compound & space group & case & functional & remark & substitution energy [eV] \\
\hline
TiPt2Se3Te3 & P3m1 & Br dopant on a Te site (site 3 of 3), 1 out of 12 & optPBE-vdW & doubtful: it includes the strain energy of another functional's geometry & 0.00 \\
Ti4Ni7Ge6 & Im-3m & Mn dopant on a Ni site (6-fold site), 1 out of 14 & DFT-PBEsol & - & -0.17 \\